{"formula": "HfTiMoCu", "sg": "P4mm", "xc": "MACE-MPA-0 (machine-learned potential)", "remark": "without LO-TO splitting", "top zone-centre optical mode [1/cm]": 214}
{"formula": "GdLa2O3 (gadolinium lanthanum oxide)", "sg": "P-3m1, #164", "xc": "DFT (PBEsol)", "V/N [A^3/atom]": 15.7}